DFT results

* bare Cu(100) surface, ordered monolayer of the thiol C11H22S (R-SH → RS* + ½ H2, R = undec-10-enyl): r2SCAN+rVV10 on rev-vdW-DF2 geometries (remark: this kind of calculation missed its lab check; without the metal adatoms that real thiolates bind) molecular areal density of lowest energy per molecule (candidates 3.94, 4.51 and 5.26) 3.94 molecules/nm²
* the gas-phase reaction Hf(CH3)2Cp2 + Si(OH)(OSiH3)3 → Hf(CH3)2Cp(OH) + Si(OSiH3)3(cyclo[CHCHCHCHCH]), second reactant: a molecular model of a lone silanol; surface modeled: silica: ωB97X-D3(BJ) reaction entropy change ΔS at 298 K and a pressure of 1 bar 18.5 J/(mol K), ΔZPE_rxn -9.4 kJ/mol